First-principles data

the reaction HI* → H* + I* on Rh(111) precovered with 6.0 I per nm², 1.01 nm² cell by RPBE//rev-vdW-DF2 (remark: the saddle is mainly another motion than the bond's breaking; the reactant is unbound in this method, so this means little) → E_a from the adsorbed reactant 0.22 eV
an isolated pair of neutral Al and Ca atoms, lowest electronic state found, head-on collision, by centre-of-mass energy by scalar-relativistic CCSD(T) (remark: not checked against measurements) → classical turning point at 1000 eV 0.4258 Å, classical turning point at 3000 eV 0.2642 Å